Calculated properties

Crystal, Space group, Functional, Result
rhombohedral SrHgO2, "R-3m, no. 166", PET-OMAD-S (machine-learned potential), elastic constant C44 6.27 GPa; Poisson's ratio (Hill average) 0.380
NiAgIr2, P4/mmm, PET-OMat-S (machine-learned potential), elastic constant C44 105.1 GPa; Poisson's ratio (Hill average) 0.339; longitudinal speed of sound in a polycrystal 4.529 km/s; transverse speed of sound in a polycrystal 2.237 km/s; elastic Debye temperature 307.9 K
tetragonal MoRuCo2, "P4/mmm, no. 123", SevenNet-l3i5 (machine-learned potential), elastic constant C44 145.2 GPa; Poisson's ratio (Hill average) 0.353; longitudinal speed of sound in a polycrystal 6.071 km/s; transverse speed of sound in a polycrystal 2.896 km/s; elastic Debye temperature 417.4 K
tetragonal GaB2As2Sb, "I-4m2, no. 119", LDA, elastic constant C44 88.68 GPa; Poisson's ratio (Hill average) 0.210; Vickers hardness (empirical estimate) 11.40 GPa; longitudinal speed of sound in a polycrystal 5.987 km/s; transverse speed of sound in a polycrystal 3.625 km/s; elastic Debye temperature 459.6 K